Computed values

We ran DFT (r2SCAN) on Sr4ScIn5 (P4/mmm) and found that its ⟨V_Bader⟩(Sr) is 21.5 Å^3, its ⟨V_Bader⟩(Sc) is 14.7 Å^3 and its ⟨V_Bader⟩(In) is 41.4 Å^3. We ran DFT (r2SCAN) on HfTaAl2 (P4/mmm) and found that its number of 5d electrons per hafnium atom in filled states is 3.3, its mean energy of the filled hafnium 5d states measured from the Fermi level is -2.20 eV, its number of 5d electrons per tantalum atom in filled states is 4.1, its mean energy of the filled tantalum 5d states measured from the Fermi level is -2.03 eV, its number of 3p electrons per aluminum atom in filled states is 2.2 and its mean energy of the filled aluminum 3p states measured from the Fermi level is -3.28 eV.